Computed values

MgVGaO4 (space group Imma) | BEEF-vdW (remark: doubtful: it includes the strain energy of another functional's geometry) | formation energy from the elements -2.3 eV/atom
Sr2LuRuO6 (space group P4/mmm) | hybrid DFT (HSE06) (remark: not the ground state) | net magnetization 0.3 Bohr magnetons per atom
CoMoNb (space group Cm), 2.5 GPa | hybrid DFT (HSE06) | computed electronic band gap 0.0 eV
CdI$_{3}$ (space group C2), +2.4% equibiaxial strain in (100), other strain components zero | mBEEF | optical absorption threshold at 10 per micron 2.608 eV | spectral reflectance at 589 nm 18.11 % | real part of the complex refractive index at 589 nm 2.482 | extinction coefficient at 589 nm 0.000 | real part of the complex refractive index at 193 nm 2.114 | extinction coefficient at 193 nm 0.526
tetragonal β-Bi$_{2}$O$_{3}$ | DFT-PBEsol | median optical transition energy 5.198 eV
Zr$_{2}$Ta$_{2}$S$_{6}$TeSe (space group Cm) | DFT-PBEsol | atomic volume 22 Å³/atom
ScSF (space group Pmmn) | GW (G0W0 from HSE06) | computed electronic band gap 4.0 eV
Mn$_{4}$MgS$_{4}$Te (space group I$\bar{4}$m2) | DFT (r2SCAN) | density ρ 3.434 g cm⁻³ | average distance from each atom to its closest neighbor 2.479 Å | a-axis lattice constant 4.110 Å | lattice constant c 28.62 Å | ⟨d$_{NN}$⟩ (Mn site, 4-fold coordination) 2.520 Å